- RuI2Cl2 (Cmmm): r2SCAN+rVV10 theoretical Eg (with SOC) 0.00 eV